formula & symmetry & case & functional & remark & result & observed \\
\hline
Pb$_{3}$S$_{4}$Zn & Amm2 & - & GW (G0W0 from PBE) & - & theoretical smallest direct gap 1.355 eV & - \\
LiIn2AlCl6 & Fm-3m & - & HSE03 & - & theoretical smallest direct gap 4.045 eV & - \\
FLi$_{2}$O$_{2}$Rh & P-3m1 & - & optB88-vdW & - & lowest optical phonon at the zone centre (negative if imaginary) 124.5 cm⁻¹ & - \\
Ba$_{3}$HfO$_{9}$TiZr & P3m1 & +1% biaxial strain in the (0001) plane & optB88-vdW & - & volume 14.5 Å³ per atom & - \\
Mo2RuIr5Al4 & I4/mmm & -0.8% uniaxial strain along [100] & DFT-HSE06 & - & density of states within about 0.4 eV of the Fermi level 0.206 states/eV per atom; energy relative to the unstrained cell 1.089 meV/atom; uniaxial stress, positive in tension -3.225 GPa & - \\
NiAgIn4 & P4/mmm & at 3 GPa & PET-OMat-S (machine-learned potential) & - & lowest optical phonon at the zone centre (negative if imaginary) 79.44 cm⁻¹ & - \\
hexagonal GaInO$_{3}$ & P6$_{3}$/mmc & - & SCAN+rVV10 & - & theoretical smallest direct gap 2.381 eV & GaInO3 (β-Ga2O3 type, C2/m): band gap = 3.3 eV (approximate) \\
Au$_{2}$ClI$_{3}$K$_{2}$ & Cm & - & DFT-HSE06 & doubtful: it includes the strain energy of another functional's geometry & formation energy -1.00 eV per atom & - \\
GeSn2 & P3m1 & +1.5% uniaxial strain along [0001] & DFT-r2SCAN & - & lattice constant a 4.432 Å; lattice constant c 22.17 Å; density 5.460 g/cm³; mean distance to the nearest neighbour 2.694 Å; shortest distance from Sn to its first shell of neighbours 2.670 Å; longest distance from Sn to its first shell of neighbours 2.863 Å & - \\
CdInAlSe3Te & P1 & - & DFT-PBEsol & - & formation energy -0.58 eV per atom & - \\
Ir$_{3}$Mg & Imm2 & - & DFT-r2SCAN & - & volume 14.4 Å³ per atom & - \\
NbW5Ta2 & I4/mmm & - & PET-OMAD-S (machine-learned potential) & - & formation energy -0.06 eV per atom & - \\